First-principles data

| Formula | Symmetry | Case | Method | Result |
|---|---|---|---|---|
| triclinic MoO6Sb2 | P-1, triclinic | - | r²SCAN | compression modulus 48 GPa |
| tetragonal Mg7NiO8 | P4/mmm, tetragonal | (112)-oriented surface | r2SCAN+U | surface energy σ 3.2 J/m² |
| monoclinic GeLaS3 | P21/c, monoclinic | - | r2SCAN+rVV10 | shear modulus 24 GPa; E 63 GPa |
| orthorhombic AsCuGeTe | I212121, orthorhombic | (001)-oriented surface | r2SCAN+rVV10 | surface energy σ 0.6 J/m² |
| orthorhombic Cd2Cl6Sr | Pbcn, orthorhombic | - | r2SCAN+rVV10 | shear modulus 14 GPa; E 38 GPa |
| theta-Al2O3 | - | - | the study of doping limits (r2SCAN, against HSE06's band edges) | n-type pinning energy below the CBM 0.47 eV; p-type pinning level E_pin − E_VBM 0.48 eV |
| rhombohedral OZr3 | R32, rhombohedral | - | r2SCAN+rVV10 | net spin moment 0.0 Bohr magnetons per atom |
| rhombohedral MnNi4Zn3 | R-3m, rhombohedral | (01-18)-oriented surface | RPBE | E_ad of S using RPBE -2.09 eV |
| tetragonal GeNiO6Te | P42nm, tetragonal | - | r2SCAN+U+rVV10 | computed band gap 1.8 eV |
| trigonal In4O9Sc2 | P-3c1, trigonal | - | r2SCAN+rVV10 | self-trapped hole level depth 1.13 eV; E_ST (hole) 0.28 eV |
| orthorhombic Pt3Sc2Si5 | Ibam, orthorhombic | - | r²SCAN | shear modulus 51 GPa; E 138 GPa |
| rhombohedral I6Rb4Sr | R-3c, rhombohedral | (10-11)-oriented surface | r2SCAN+rVV10 | surface energy σ 0.2 J/m² |
| Ca2Hf7O16 | R-3 | (11-23) surface | r²SCAN | H adsorption energy at an anion site 1.10 eV |
| tetragonal Bi2SnZn | I-42d, tetragonal | face: (0 0 1) | r2SCAN+rVV10, with faces that a learned potential relaxed and DFT didn't | E_f (5 nm NP, from slabs relaxed by MLIP, not DFT) 0.207 eV/atom |
| η-Fe3NNb3 | - | - | r2SCAN+rVV10 | maximum local moment m_max 2.73 μ_B; saturation magnetization 0.88 T; Fermi-level spin polarization magnitude 85 %; FM stabilisation energy against the most favourable competing order 87 meV per magnetic atom |
| triclinic Ba17Cr12MnS36 | P1, triclinic | (2-10)-oriented surface | r²SCAN | surface energy σ 0.6 J/m² |